## antipolar o-Hf₀.₅Zr₀.₅O₂ (100) film (Pbca, freestanding, 6 cation layers thick), clean (2×1) surface unit cell, Hf planes alternating with Zr planes, indexed to a 10.0 × 5.2 × 5.1 Å bulk cell
r2SCAN+rVV10 results
remark: not checked against measurements
surface stress component parallel to the 10.13 Å lattice vector (positive = tensile): -1.36 N/m
surface stress perpendicular to the 10.13 Å cell edge (tensile positive): 0.36 N/m
magnitude of the surface shear stress along the 10.13 Å cell edge: 0.00 N/m